DFT (LDA) run on GeAs2Te4 (space group R-3m), (0001) plane strained biaxially by +2.4% (remark: doubtful) finished: energy relative to the unstrained cell = 8.619 meV/atom
DFT (LDA) run on Re3S5Se (space group P3m1) (remark: doubtful: it relaxed to a cell whose proportions differ from the given one's by over 8%) finished: density of states within about 0.2 eV of the Fermi level = 0.703 states/eV per atom
r2SCAN+D3(BJ) run on GaBa (space group R-3m) finished: calculated band gap = 0.00 eV
rSCAN run on LiTaPtHg (space group F-43m) finished: formation energy = -0.23 eV per atom
DFT (r2SCAN) run on Al2Zn2MgO6 (space group R3m) finished: calculated smallest direct gap = 2.850 eV
PET-OMAD-S+D3(BJ) (machine-learned potential) run on In4NPAs2 (space group I-4) finished: formation energy = -0.06 eV per atom
MACE-MPA-0+D3(BJ) (machine-learned potential) run on Lu2O3 (space group Pnma) finished: formation energy = -3.85 eV per atom; vs measured: Lu2O3 (Ia-3): formation enthalpy = -3.8932 eV/atom (298.15 K)
DFT-PBEsol run on ScPdGaAl4 (space group P4/mmm) finished: formation energy = -0.54 eV per atom
DFT (r2SCAN) run on SiSn (space group I212121) finished: calculated band gap = 0.46 eV
vdW-DF-cx run on Al2InScN4 (space group P-4m2) finished: electron effective mass = 0.26 electron masses
DFT-PBEsol run on AlCdSbTe (space group R3m) finished: calculated smallest direct gap = 0.956 eV
PET-MAD-S 1.6 (machine-learned potential) run on Tl2KRbBr4 (space group P2/m) finished: volume = 38.2 Å³ per atom